Calculations on the etch step (*N)2(*NH)Si(OH) + HF(g) + NH3(g) → (*N)2(*NH)SiF + H2O(g) + NH3(g) (HF replacing OH, with NH3 as the proton's relay) on β-Si$_{3}$N$_{4}$(0001) with 6.0 × 10¹⁴ OH/cm² and 6.0 × 10¹⁴ NH/cm² (A$_{cell}$ = 1.50 nm²) with r2SCAN+rVV10 (remark: the saddle covers only a later part of the step; the surface is metastable, as it has a lower form) yield a zero-point vibrational energy (ZPVE) contribution to the transition state energy relative to isolated reactants of 0.17 eV.
Calculations on the reaction MoOCl4 → MoOCl3* + Cl* (dissociative adsorption) on adsorbate-free Pt(111) (in-plane supercell area 1.07 nm²) with r2SCAN+rVV10 (remark: its electronic state is in doubt; the saddle covers only a later part of the step) yield a zero-point vibrational energy (ZPVE) correction to the TS energy, relative to the separated reactants of 0.00 eV.